crystal & symmetry & system & method & remark & surface energy per unit area [J/m^2] \\
\hline
SmScS$_2$ & R$\bar{3}$m & (10$\bar{1}$4) facet & DFT-r2SCAN & - & 0.62 \\
KFeSe$_2$ & C2/c & (1 1 0) facet & r2SCAN+rVV10 & - & 0.44 \\
Ni$_2$BeSi & P2$_1$ & (0 2 1) facet, no spin & DFT-r2SCAN & - & 2.21 \\
TiVPd$_2$Si$_2$ & P2$_1$/m & (1 1 $\bar{2}$) facet & DFT-r2SCAN & - & 1.90 \\
La2Be2GeAs & P63mc & (0001) surface & DFT-r2SCAN & - & 1.23 \\
CeLu$_2$MgN$_4$ & Cmmm & (0 2 1) facet & DFT-r2SCAN & - & 1.01 \\
Sc$_2$Mn$_3$Si & C2 & (2 0 $\bar{1}$) facet & DFT-r2SCAN & - & 1.63 \\
Ba$_6$SrI$_{14}$ & R$\bar{3}$ & (21$\bar{3}$4) facet & DFT-r2SCAN & - & 0.20 \\
LiTiPtAl & F$\bar{4}$3m & (3 3 1) facet & DFT-r2SCAN & may be polar & 2.00 \\
Zr$_3$O & R$\bar{3}$ & (2$\bar{1}$$\bar{1}$3) facet & DFT-r2SCAN & - & 1.76 \\
Sc$_2$RhIr$_{11}$Sn$_2$B$_2$ & Cm & (1 1 1) facet & DFT-r2SCAN & - & 2.24 \\
Ba$_3$SiSe$_5$ & P6$_3$mc & (10$\bar{1}$0) facet & DFT-r2SCAN & - & 0.50 \\
ordered Mg$_{0.25}$Cd$_{0.75}$S & I$\bar{4}$2m & (1 0 2) facet & DFT-r2SCAN & - & 0.52 \\
ZnVS$_3$ & C222$_1$ & (1 3 1) facet & r2SCAN+rVV10 & may be polar & 0.24 \\
ScTaN$_2$ & P6$_3$/mmc & (10$\bar{1}$1) facet & DFT-r2SCAN & - & 2.72 \\
Cs4(CN)Cl3 & Aem2 & (311) surface & DFT-r2SCAN & - & 0.17 \\
NbVAs2 & P21/m & (101) surface & DFT-r2SCAN & - & 1.26 \\
K$_3$SbTe$_3$Se & R3m & (11$\bar{2}$0) facet & r2SCAN+rVV10 & - & 0.29 \\
HoPtAu & P$\bar{6}$2m & (11$\bar{2}$1) facet & DFT-r2SCAN & - & 1.15 \\
SrCO$_3$ & C2/c & (1 1 $\bar{1}$) facet & DFT-r2SCAN & perhaps lowered by a distortion & 0.11 \\
Zn$_2$SnSb$_2$Te & P3m1 & (01$\bar{1}$3) facet & r2SCAN+rVV10 & - & 0.54 \\
Sc$_2$Cr$_3$S$_{12}$ & C2/m & (0 2 3) facet & DFT-r2SCAN & - & 0.41 \\
NaFeO$_2$ & P31c & (10$\bar{1}$0) facet & DFT-r2SCAN & - & 0.69 \\
ZrNb$_2$Fe$_4$Co & R3m & (01$\bar{1}$2) facet & DFT-r2SCAN & - & 2.50 \\
CoZn$_2$Sn & P4$_2$/mnm & (2 1 2) facet, no spin & r2SCAN+rVV10 & - & 1.34 \\
Lu$_2$VMnC$_3$ & Cm & (2 0 $\bar{1}$) facet & DFT-r2SCAN & - & 2.22 \\
Mo$_2$N & Fd$\bar{3}$m & (3 1 1) facet & DFT-r2SCAN & - & 2.59 \\
NiIrSbO$_6$ & P4$_2$nm & (1 1 1) facet & r2SCAN+U & may be polar & 1.52 \\
LuSbO4 & P2/c & (11-1) surface & DFT-r2SCAN & - & 1.10 \\
Mn$_2$Co$_3$Ga & Cmmm & (1 1 0) facet & DFT-r2SCAN & - & 2.23 \\
V$_3$W$_2$B$_4$C$_3$ & P$\bar{6}$m2 & (10$\bar{1}$3) facet & DFT-r2SCAN & - & 3.12 \\
BiSbSe$_3$ & P2$_1$/m & (3 0 1) facet & r2SCAN+rVV10 & - & 0.30 \\